Calculated properties

| Crystal | System | Theory | Remark | Heat of reaction at 298 K (ΔH) [eV] |
|---|---|---|---|---|
| the reaction Ti(C6H6)2(g) + 4 SiH2I2(g) → TiSi2(s) + 2 C6H6(g) + 2 SiHI3(g) + 2 H2(g) + 2 HI(g) | - | CCSD(T) with measured sublimation enthalpies and rev-vdW-DF2's formation energy of the solid | - | -0.77 |
| the reaction Ni(acac)2(g) + 23/2 O2(g) → Ni(s) + 10 CO2(g) + 7 H2O(g) | acac: acetylacetonate | ωB97M-V with measured sublimation enthalpies | this method missed its lab check | -49.55 |